Calculated properties

1. bare TiN(100), surface Ti atom (bonded to 5 N, and to Si of the adsorbate; 0.1 Å below the adsorbate-free surface's top heavy atom) beside reacted Si(nPr)Cl3 (split into C3H7Cl2Si (on Ti) and Cl (on Ti)), coverage 0.86 per nm²: r²SCAN+rVV10 (remark: other products may be lower) shortest bond length Ti-N 2.09 Å, longest bond length Ti-N 2.15 Å, bond length Ti-Si (to the adsorbate) 2.60 Å